xenotime-type ScPO4
functional: r²SCAN
D_calc: 3.69 g/cc
E_hull (compound itself excluded from the hull): -151 meV/atom
cohesive energy: 6.29 eV atom⁻¹
measured: density 3.7 g/cm³ (tetragonal)

monoclinic AlAuCaO4 (#14)
functional: r²SCAN
average volume per atom: 12.2 A^3/atom